The etch step (*C)3Si• + SF6(g) → (*C)3SiF + SF5(g) (the dangling bond taking F from SF6) on 4H-SiC(0001) slab whose top-layer Si atoms are each capped with a single H (0.98 nm² cell) was studied in r²SCAN+rVV10 (remark: on the hexagonally stacked one of this polytype's two terraces), where its equilibrium length of the product's new Si-F bond equals 1.61 Å. Within harmonic transition-state theory on optB88-vdW//rev-vdW-DF2, the reaction Ni(iPr-amd)2* → Ni(CH3CH(CH2)NC(CH3)NCH(CH3)CH3)(iPr-amd)* + H* on Al/Ni-terminated NiAl(110) precovered with 8.5 H per nm² (1.64 nm² cell, iPr-amd: N,N'-diisopropylacetamidinate) (remark: the same calculation in rev-vdW-DF2 missed its lab check on clean surfaces' barriers; the barrier may be too low, as DFT didn't follow the whole path; may be too fast, as any rise to the separated fragments isn't counted) is found to have a log10 of the forward rate constant in s⁻¹ at 200 °C of 1.1, a log10 of the forward rate constant in s⁻¹ at 300 °C of 3.1 and a log10 of the forward rate constant in s⁻¹ at 400 °C of 4.5. The nitrogen-magnesium pair (N_O–Mg_Al) in α-Al2O3 (charge +1, spin 1/2, about C1 symmetry, nucleus: O with 4 Al at 1.83 to 2.00 Å, 2.44 Å from the atom with the most spin) was studied in hybrid DFT (HSE06), where its atomic p spin population ρp (PAW sphere) equals 0.035 electrons. An H atom (neighbours Ga at 1.59 Å (which has 4 O), Ga at 1.74 Å (3 O); nearest O at 2.39 and 2.49 Å) at an O vacancy holding one H (charge 0; as H on metal; the missing O was bonded to 1 In and 2 Ga; nearest metals Ga at 1.7 Å, Ga at 1.7 Å, Zn at 2.9 Å, In at 3.4 Å and Zn at 3.5 Å) in a-InGaZnO4 (cooling rate 270 K/ps) was studied in HSE06 on r²SCAN geometries (remark: a learned potential made the glass; this form is never the stable one in HSE06), where its s-channel spin population in the atom's projector augmented-wave sphere equals 0.001 electrons. A lithium dopant on a boron site (Li_B) in h-BN (#194) was studied in hybrid DFT (HSE06) (remark: a further charge may be stable), where its most positive thermodynamically stable charge state equals 1 e. a perovskite (SrHfO3)_8 cell with La occupying 1 and Li occupying 1 of the Sr positions (lowest arrangement found, stress-free, space group Pm) was studied in r²SCAN+rVV10 (remark: not checked against measurements), where its mean strontium–ligand distance equals 2.658 Å, its shortest Sr–ligand distance equals 2.472 Å, its effective coordination number (ECN) of strontium equals 8, its greatest distance of any Sr atom from its ideal site equals 0.24 Å, its mean lanthanum–ligand distance equals 2.567 Å and its shortest La–ligand distance equals 2.424 Å. gaseous SnCl2(SMe2) (name: dichloro(dimethyl sulfide)tin) was studied in binary-encounter-Bethe (BEB) theory on G0W0 levels//ωB97X-D3(BJ) (remark: not checked against measurements), where its total electron-impact ionization cross section at 70 eV equals 21.7 Å², its total electron-impact ionization cross section at 100 eV equals 20.4 Å², its total electron-impact ionization cross section at 200 eV equals 15.4 Å², its total electron-impact ionization cross section at 500 eV equals 8.67 Å² and its total electron-impact ionization cross section at 1000 eV equals 5.16 Å². The magnesium interstitial (Mg_i) in AlN (neutral, 1e20 defects/cm³, averaged over directions) was studied in r²SCAN + T-matrix and Boltzmann transport (remark: this method missed its lab check), where its κL (300 K, massless defect, IFC perturbation only) equals 131 W/m-K. the Ge-O hydrolysis step in acidic wet etching of GeO (modeled by the Ge(OH)-OGeOH cluster) with aqueous H3O⁺ (3 further explicit waters, etchant at 1 mol/L, associative path) was studied in LC-ωPBE-D3(BJ)/SMD//B3LYP-D4 (remark: this method missed its lab check; in ωB97M-V/SMD it lies below a neighboring minimum, so is no barrier from that side), where its Gibbs energy ΔG of transition state 3 (germanium–oxygen bond formation) at 25 °C with respect to the reactants at infinite separation equals 18.0 kJ mol⁻¹ and its ΔG(isolated reactants → Ge–O cleavage TS4) at 25 °C equals 15.2 kJ mol⁻¹. Within harmonic transition-state theory on rev-vdW-DF2, the reaction N2H4* + Cl* → NH2NH* + HCl* on Mo(321) precovered with 7.2 Cl per nm² (1.11 nm² cell) (remark: this method missed its lab check on clean surfaces' barriers; the barrier may be too high, as the path starts above the reactants' lowest state) is found to have a log10 of the forward rate constant in site⁻¹ s⁻¹ at 200 °C and unit coverages of -3.2, a log10 of the forward rate constant in site⁻¹ s⁻¹ at 300 °C and unit coverages of -0.2, a log10 of the forward rate constant in site⁻¹ s⁻¹ at 400 °C and unit coverages of 1.9 and a 300 °C reverse rate constant per site at unit coverages, log10(k/s⁻¹) of 10.2. Within DD-RSH-CAM, an yttrium dopant on a titanium site (Y_Ti) in rhombohedral TiBaO3 (#160) (remark: this method missed its lab check) is found to have a transition level ε(+/-) measured from the VBM of 1.35 eV and a transition level ε(+/-) measured down from the CBM of 3.84 eV. Within DFT (r2SCAN), N on O's site near the interface of amorphous Al2O3 on β-Ga2O3(-201) (5.9 Å into the β-Ga2O3 from interface 1) (remark: one site in one model; the same calculation in HSE06 missed its lab check) is found to have a Fermi-level position of the 0/-1 charge-state crossover above the β-Ga2O3 VBM of 0.91 eV.